non-crystalline In-Ga oxide of metal composition In:Ga = 1:1, In atom (bonded to 5 O; 3.88 Å from the defect) at an O vacancy holding two H (charge 0; as two H on metals; the missing O was bonded to 3 In and 1 Ga; nearest metals In at 1.9 Å, In at 2.1 Å, Ga at 2.4 Å, In at 2.5 Å and In at 3.9 Å) | HSE06 on r2SCAN geometries (remark: such values missed their lab check, which had only other elements; a learned potential made the glass; the sign means little, as η is near 1) | C_Q(¹¹⁵In) -131 MHz
bare Ag(111), ordered monolayer of the sulfonic acid C18H38O3S (R-SO3H → RSO3* + ½ H2, R = octadecyl), 3.47 molecules per nm², 1 per cell | BEEF-vdW on rev-vdW-DF2 geometries (remark: this kind of calculation missed its lab check; such changes were mostly too negative) | WF shift vs. uncoated substrate 0.91 eV
aqueous etch step in which water breaks the Si-O bond of the Sn-silicate cluster Si(OH)$_3$-OSn(OH)$_3$ with the aid of H$_3$PO$_4$, 3 added explicit waters, c(etchant) = 1 mol/L, along the associative path | ωB97M-V/SMD//B3LYP-D4 (remark: this method missed its lab check; the metal has fewer neighbors than in many solids, so may react far more easily than its film; the metal may hold too few waters; forms with a further bridge, which can be much lower, were left out) | ΔG‡ at 25 °C (maximum rise in G from the reactants or any prior minimum) 68.9 kJ/mol | log10 of the Eyring rate constant per bond (s⁻¹) at 25 °C and 1 M etchant 0.7
Nb (niobium), Sc$_{\mathrm{Nb}}$ | DFT (PBEsol) (remark: this method makes the host too soft in shear; a doubtful electronic state; this method missed its lab check) | ΔE^f (hydrostatic, ΔV/V$_0$ = -1.5%) 57 meV | ΔE^f (hydrostatic, ΔV/V$_0$ = +1.5%) -60 meV | strain-induced change in formation energy, (110) biaxial strain of -2% 39 meV | strain-induced change in formation energy, (110) biaxial strain of +2% -33 meV | formation energy relative to the unstrained crystal at -1% strain under [100] uniaxial stress 11 meV | formation energy relative to the unstrained crystal at +1% strain under [100] uniaxial stress -13 meV
non-crystalline In-Zn oxide of metal composition In:Zn = 1:5, O atom (bonded to 3 Zn; to 4 Zn without the defect; 3.89 Å from the defect) at interstitial H (charge +1; as a hydroxyl; nearest metals Zn at 2.2 Å, Zn at 2.3 Å, Zn at 2.4 Å, Zn at 2.5 Å and Zn at 2.6 Å) | DFT (r2SCAN) (remark: not checked against measurements; a learned potential made the glass; without the cell's charged background, about 0.2 eV higher per unit of positive charge; with the core hole its sign may differ) | O 1s binding energy shift without final-state effects, relative to the O average in the defect-free film -0.31 eV | initial-state chemical shift of the O 1s XPS binding energy from the same atom's defect-free value -0.67 eV
gas-phase reaction Ni(allyl)Cp + SiH(CH$_3$)$_3$ → NiHCp + Si(CH$_2$CHCH$_2$)(CH$_3$)$_3$ | ωB97M-V//ωB97X-D3(BJ) | Eckart tunnelling correction κ at 100 °C for the highest transition state in the singlet channel 1 | Eckart tunnelling correction κ at 200 °C for the highest transition state in the singlet channel 1 | Eckart tunnelling correction κ at 300 °C for the highest transition state in the singlet channel 1 | Eckart tunnelling correction κ at 400 °C for the highest transition state in the singlet channel 1
CH$_3$C(C)CH$_3$ on Al/Ru-terminated RuAl(110) | RPBE//rev-vdW-DF2 (remark: the same calculation in rev-vdW-DF2 missed its lab check) | formation energy relative to CH$_4$(g) and H$_2$(g) 3.93 eV
gas-phase silyl group transfer between MoCl$_5$ and Si$_2$Cl$_6$ producing Mo(SiCl$_3$)Cl$_4$ and SiCl$_4$ | PBE0-D3(BJ)//ωB97X-D3(BJ) (remark: not checked against measurements; an atom bridges the metal and another atom in the product) | ΔH$_{rxn}$ at 298 K -38.9 kJ/mol
homogeneous gas-phase protolytic reaction between WBr5 and HCOOH producing W(HCOO)Br4 and HBr | ωB97M-V//ωB97X-D3(BJ) (ωB97X-V for some structures) (remark: this method missed its lab check on transition metals' reaction enthalpies; strong spin-orbit coupling is left out) | ΔH$_{rxn}$ at 298 K -21.3 kJ/mol | ΔG of reaction at 100 °C and 1 bar -9.3 kJ/mol | ΔG of reaction at 200 °C and 1 bar -6.4 kJ/mol | ΔG of reaction at 300 °C and 1 bar -3.7 kJ/mol | ΔG of reaction at 400 °C and 1 bar -1.1 kJ/mol
hydroxylated α-Al2O3(0001), with 15.3 bridging OH per nm², surface O atom (bonded to H and 2 Al, and to Sn of the adsorbate; donating 2 H bonds to O; level with the adsorbate-free surface's top heavy atom) beside intact adsorbed SnCl2, coverage 0.73 per nm² | r2SCAN+rVV10 | bonded O–H distance 0.98 Å | shortest O–Al bond length 1.89 Å | longest O–Al bond length 2.02 Å | interatomic distance of the O-Sn bond (substrate to adsorbate) 2.24 Å | closest H···O contact among donated hydrogen bonds 2.00 Å
shorted capacitor of tetragonal (P4mm) PbTiO$_3$ (001) on SrO-ended SrRuO$_3$(001) and under Al(001), 17-cation-plane film with TiO$_2$ terminations, cubic-perovskite SrRuO$_3$ and fcc Al matched to the film in-plane lattice, sharp interfaces, single domain, P pointing toward the bottom interface after spontaneously switching from the opposite state | r2SCAN+rVV10 (remark: not checked against measurements; an electrode reconstructed; carriers spilled into the film in r2SCAN+rVV10, so barriers and fields reflect a pinned band edge, not the interface) | E$_z$ in the film (+z along the out-of-plane polarization) 0.0 MV/cm
diamond-cubic Ge (Fd-3m), S on Ge's site next to a vacancy of Ge, at the measured lattice, charge -2, C3v symmetry, atom: the defect's S, with 3 Ge as neighbours | RPBE | Einstein frequency along the stiffest axis (all other atoms fixed, 64-site supercell, single k-point) 235 cm^-1
alpha-tin monoxide (P4/nmm), In$_{\mathrm{Sn}}$-N$_{\mathrm{O}}$ associate, charge -1, Cs symmetry, local vibrational mode: the highest of 2 | DFT (r2SCAN) | fraction of the mode's kinetic energy localized on the defect's N atom 0.77 | tilt of the defect N atom's oscillation direction away from the c-axis 89 degrees
single Re atom adsorbed on monolayer MoSe$_2$, unreacted on the surface | HSE06+D3(BJ)//r2SCAN+rVV10 (remark: the same calculation in r2SCAN+rVV10 missed its lab check; rests on an intact structure that is metastable against reacting with the surface) | energy gain on adsorption of an isolated atom, E(slab) + E(free atom) − E(adatom/slab) 1.24 eV
bare Ir(111), Sn atom (bonded to Ir of the surface) of intact adsorbed SnCl4, coverage 0.98 per nm² | r2SCAN ΔSCF on r2SCAN+rVV10 geometries (remark: its lab check passed, but had no case like this; partly dissociated, with a bond stretched by over 18%; its calibration, in a metal, may not carry over; at best metastable, as a reacted form is lower) | binding energy of the Sn 3d5/2 photoemission line (zero at the Fermi level, calibrated using one measured line) 485.23 eV
p(2×1)-O/Mo(110) with O at 0.5 ML in 3-fold hollow sites, one impact of a neutral 25 eV Kr atom, incident along the normal, on a line that passes 0.97 Å from Mo 0.1 Å below the top and 1.70 Å from Mo at the top, slab at 0 K | RPBE molecular dynamics (remark: not checked against measurements; one trajectory, not a mean) | max. Kr depth relative to the highest host atom (positive below, negative above) -0.95 Å | greatest recoil energy of any of the slab's atoms 9.44 eV